Y4Rh7P6 in Im-3m was studied in DFT-r2SCAN, where its electrons per atom (filled shells, Y 4d) equals 2.2, its band centre from the Fermi level (filled shells, Y 4d) equals -3.81 eV, its electrons per atom (filled shells, Rh 4d) equals 8.3, its band centre from the Fermi level (filled shells, Rh 4d) equals -3.39 eV, its electrons per atom (filled shells, P 3p) equals 3.6 and its band centre from the Fermi level (filled shells, P 3p) equals -4.75 eV.
Within DFT-r2SCAN, Sc6CBi2 in Fm-3m, No. 225 is found to have an electrons per atom (filled shells, Sc 3d) of 1.9, a band centre from the Fermi level (filled shells, Sc 3d) of -1.93 eV, an electrons per atom (filled shells, C 2p) of 3.5, a band centre from the Fermi level (filled shells, C 2p) of -3.20 eV, an electrons per atom (filled shells, Bi 6s) of 1.6 and a band centre from the Fermi level (filled shells, Bi 6s) of -12.07 eV.
Within DFT-r2SCAN, the Mg-Ga-Al compound Mg6GaAl2 in C2/c, No. 15 is found to have an electrons per atom (filled shells, Ga 4s) of 1.7, a band centre from the Fermi level (filled shells, Ga 4s) of -6.24 eV, an electrons per atom (filled shells, Ga 4p) of 3.5, a band centre from the Fermi level (filled shells, Ga 4p) of -2.46 eV, an electrons per atom (filled shells, Al 3p) of 2.9 and a band centre from the Fermi level (filled shells, Al 3p) of -3.27 eV.
Within r2SCAN+rVV10, C9H10AgNO2 in P21, No. 4 is found to have an electrons per atom (filled shells, N 2p) of 4.1, a band centre from the valence band top (filled shells, N 2p) of -5.78 eV, an electrons per atom (filled shells, H 1s) of 0.7 and a band centre from the valence band top (filled shells, H 1s) of -5.88 eV.
Within r2SCAN+rVV10, C3H7NO2S in P212121 is found to have an electrons per atom (filled shells, C 2p) of 2.5, a band centre from the valence band top (filled shells, C 2p) of -5.22 eV, an electrons per atom (filled shells, H 1s) of 0.6, a band centre from the valence band top (filled shells, H 1s) of -5.93 eV, an electrons per atom (filled shells, O 2p) of 4.7 and a band centre from the valence band top (filled shells, O 2p) of -2.59 eV.
the Hf-Ag-Au compound Hf4Ag3Au in P4mm, No. 99 was studied in DFT-r2SCAN, where its electrons per atom (filled shells, Hf 5d) equals 3.1, its band centre from the Fermi level (filled shells, Hf 5d) equals -1.87 eV, its electrons per atom (filled shells, Ag 4d) equals 9.7, its band centre from the Fermi level (filled shells, Ag 4d) equals -5.49 eV, its electrons per atom (filled shells, Au 5d) equals 9.5 and its band centre from the Fermi level (filled shells, Au 5d) equals -5.30 eV.
Sc6CS2 in P21/c was studied in DFT-r2SCAN, where its electrons per atom (filled shells, Sc 3d) equals 1.9, its band centre from the Fermi level (filled shells, Sc 3d) equals -1.83 eV, its electrons per atom (filled shells, C 2p) equals 3.5, its band centre from the Fermi level (filled shells, C 2p) equals -2.77 eV, its electrons per atom (filled shells, S 3p) equals 4.7 and its band centre from the Fermi level (filled shells, S 3p) equals -5.50 eV.
Within DFT-r2SCAN, Au2AgGa in P4/mmm is found to have an electrons per atom (filled shells, Ga 4p) of 2.3 and a band centre from the Fermi level (filled shells, Ga 4p) of -4.75 eV.
Rb2EuP4O12 in I-4, No. 82 was studied in DFT-r2SCAN, where its electrons per atom (filled shells, Rb 4p) equals 6.0, its band centre from the valence band top (filled shells, Rb 4p) equals -13.37 eV, its electrons per atom (filled shells, Eu 5d) equals 0.7, its band centre from the valence band top (filled shells, Eu 5d) equals -8.13 eV, its electrons per atom (filled shells, Eu 4f) equals 7.0 and its band centre from the valence band top (filled shells, Eu 4f) equals -0.06 eV.
CaPtZn2Si in Imm2 was studied in DFT-r2SCAN, where its electrons per atom (filled shells, Pt 5d) equals 9.2, its band centre from the Fermi level (filled shells, Pt 5d) equals -3.68 eV, its electrons per atom (filled shells, Zn 3d) equals 10, its band centre from the Fermi level (filled shells, Zn 3d) equals -7.58 eV, its electrons per atom (filled shells, Si 3p) equals 3.7 and its band centre from the Fermi level (filled shells, Si 3p) equals -3.34 eV.
hexagonal CsCuCl3 in P6122, No. 178 was studied in r2SCAN+U+rVV10, where its electrons per atom (filled shells, Cs 5p) equals 6.0, its band centre from the valence band top (filled shells, Cs 5p) equals -6.20 eV, its electrons per atom (filled shells, Cu 3d) equals 9.3, its band centre from the valence band top (filled shells, Cu 3d) equals -3.31 eV, its electrons per atom (filled shells, Cl 3p) equals 5.6 and its band centre from the valence band top (filled shells, Cl 3p) equals -1.69 eV.
Within r2SCAN+U+rVV10, Cu(BF4)2 in C2/m, No. 12 is found to have an electrons per atom (filled shells, Cu 3d) of 9.1, a band centre from the valence band top (filled shells, Cu 3d) of -2.86 eV, an electrons per atom (filled shells, B 2p) of 0.8, a band centre from the valence band top (filled shells, B 2p) of -4.99 eV, an electrons per atom (filled shells, F 2p) of 5.5 and a band centre from the valence band top (filled shells, F 2p) of -2.83 eV.
Within DFT-r2SCAN, the La-Pd-Au compound La4Pd5Au2 in P2/m, No. 10 is found to have an electrons per atom (filled shells, La 5d) of 2.0, a band centre from the Fermi level (filled shells, La 5d) of -2.59 eV, an electrons per atom (filled shells, La 4f) of 0.2, a band centre from the Fermi level (filled shells, La 4f) of -2.52 eV, an electrons per atom (filled shells, Pd 4d) of 9.3 and a band centre from the Fermi level (filled shells, Pd 4d) of -3.06 eV.
Within DFT-r2SCAN, Li2HgGeF8 in C2/m is found to have an electrons per atom (filled shells, F 2p) of 5.7 and a band centre from the valence band top (filled shells, F 2p) of -2.81 eV.
Within DFT-r2SCAN, LaMgAuGe2 in I-4m2 is found to have an electrons per atom (filled shells, La 5d) of 2.2, a band centre from the Fermi level (filled shells, La 5d) of -2.86 eV, an electrons per atom (filled shells, La 4f) of 0.2, a band centre from the Fermi level (filled shells, La 4f) of -1.75 eV, an electrons per atom (filled shells, Au 5d) of 9.6 and a band centre from the Fermi level (filled shells, Au 5d) of -5.48 eV.
SrGe2O3S2 in P21/c, No. 14 was studied in DFT-r2SCAN, where its electrons per atom (filled shells, S 3p) equals 4.8 and its band centre from the valence band top (filled shells, S 3p) equals -1.39 eV.